Simulation summary

Task: estimate the r2SCAN+rVV10 result for NaLi2As (Fm-3m, cubic).
Answer: crystal density 2.87 g/cm3, energy above the convex hull of competing phases 10 meV per atom and E_coh per atom 2.57 eV per atom